compound; symmetry; case; experimental value; functional; remark; result
ordered Cs0.5K0.5AsO3; P21, monoclinic; -; -; r2SCAN; -; calculated direct gap Eg^dir 4.35 eV
RbMn2AsPo; I4mm; double counting: following, kelvin: 600; -; PBEsol+DMFT at 600 K; -; magnetic-ion contribution to the states at the poorer edge of the DMFT gap (0 if there is no gap or a wide band sets it) 0.0 %
La2CrMoO6; P21/c, monoclinic; -; -; r2SCAN; -; volume per atom 12 Å³/atom
KCuNiF6; P42/mmc, tetragonal; double counting: following, kelvin: 600; -; PBEsol+DMFT at 600 K; -; magnetic-ion contribution to the states at the poorer edge of the DMFT gap (0 if there is no gap or a wide band sets it) 27 %
Pb3VO5; Cmcm; -; -; r2SCAN+U; the magnetic order is undecided; net spin moment 0.1 Bohr magnetons per atom
Mg2In2Se5; P-3m1, trigonal; -; -; r2SCAN+rVV10; -; enthalpy of formation -1.0 eV/atom
Cs3Au3Sb2; R-3m, rhombohedral; -; -; r2SCAN+rVV10; -; net spin moment 0.0 Bohr magnetons per atom
La2Pd2Cu15; R-3m, rhombohedral; -; -; r2SCAN; -; "density 8.81 g/cm3; formation energy with respect to competing phases 31 meV atom⁻¹; atomisation energy per atom 4.09 eV/atom; density of states at the Fermi level 0.31 per eV per atom"
Lu2Po3; R-3m; -; -; HSE06+D3; -; volume per atom 33 Å³/atom
Heusler Ni2MnSn; -; double counting: fixed, kelvin: 600; -; PBEsol+DMFT at 600 K with a fixed double counting, paramagnetic; -; "calculated paramagnetic-phase band gap from dynamical mean-field theory 0.0 eV; largest long-lived local moment of the paramagnet along a single axis from dynamical mean-field theory 3.6 Bohr magnetons; largest single-axis instantaneous local moment from dynamical mean-field theory 3.73 Bohr magnetons"
CsTaB2O6; Amm2, orthorhombic; gap: HSE06, wavelength: 589, thickness: 500; -; r2SCAN with independent particles and HSE06's gap, at long wavelengths; -; "static refractive index in the independent-particle approximation 1.77; zero-frequency birefringence at the independent-particle level 0.036"
NaGd3As2S2; R-3m, rhombohedral; -; -; r2SCAN+rVV10; the magnetic order is undecided; "largest atomic magnetic moment 7.03 Bohr magnetons; saturation magnetization 0.00 T; energy by which FM order is favored over the best competing order -3 meV per magnetic atom"
NbCl; P63/m; -; -; HSE06; -; calculated band-gap energy 0.0 eV
Mn3V2O8; C2/m, monoclinic; -; -; r2SCAN; -; net spin moment 1.2 Bohr magnetons per atom
AgZnMo2F16; I4/m; -; -; r2SCAN+U; -; volume per atom 18 Å³/atom
Cs2FeScO4; C2, monoclinic; -; -; r2SCAN+U; -; enthalpy of formation -2.4 eV/atom
Na2Ta3W6H11; Imm2, orthorhombic; -; -; r2SCAN; -; enthalpy of formation -0.1 eV/atom
Rb2Mn3Te4; Ibam, orthorhombic; -; -; r2SCAN+rVV10; -; enthalpy of formation -0.9 eV/atom
ordered BeSe0.5S0.5; I-42d, tetragonal; -; -; HSE06; -; "calculated direct gap Eg^dir 3.67 eV; density 3.43 g/cm3; formation energy with respect to competing phases 10 meV atom⁻¹"
U5CS3; P63/mcm, hexagonal; treated as non-magnetic; -; r2SCAN; -; enthalpy of formation -0.8 eV/atom
LuTaOs2Si; P4/mbm, tetragonal; -; -; PBE; -; calculated band-gap energy 0.0 eV
Eu2AgAuSb2; P-6m2, hexagonal; -; -; r2SCAN; -; calculated band-gap energy 0.0 eV
CsLiCoF4; F-43m, cubic; -; -; r2SCAN; -; volume per atom 22 Å³/atom
SrEuS2; P4/mmm, tetragonal; -; -; r2SCAN+rVV10; the magnetic order is undecided; "largest atomic magnetic moment 6.80 Bohr magnetons; saturation magnetization 0.78 T; spin polarization ratio at the Fermi energy (absolute value) 97 %; energy by which FM order is favored over the best competing order 4 meV per magnetic atom"
AgRhF4; Cmmm, orthorhombic; -; -; r2SCAN; -; "density 5.39 g/cm3; formation energy with respect to competing phases 54 meV atom⁻¹; atomisation energy per atom 3.53 eV/atom"
(SCl2)(POCl3); P21/m, monoclinic; -; -; r2SCAN+D4; -; enthalpy of formation -0.8 eV/atom
beta-HfNI; -; -; -; HSE06 with spin-orbit coupling; -; "difference between the direct and fundamental band gaps (HSE06+SOC) 1.21 eV; decrease in the HSE06 bandgap on including SOC 0.44 eV"
ThIr2B2; Fddd, orthorhombic; -; -; r2SCAN; -; net spin moment 0.0 Bohr magnetons per atom
MgNbO3; P-1, triclinic; -; -; r2SCAN; -; calculated band-gap energy 0.8 eV
Ba2YbTaO6; Fm-3m; -; -; r2SCAN; -; "density 8.12 g/cm3; formation energy with respect to competing phases -91 meV atom⁻¹; atomisation energy per atom 6.49 eV/atom"
Na2O2; Immm; -; Na2O2 (P-62m): density 2.61 g/cm³; PBE; -; "density 2.37 g/cm3; atomisation energy per atom 3.15 eV/atom"
CsCuTe2; Pmmm; -; -; r2SCAN; -; "density 4.76 g/cm3; formation energy with respect to competing phases 56 meV atom⁻¹; atomisation energy per atom 2.85 eV/atom; density of states at the Fermi level 0.242 per eV per atom"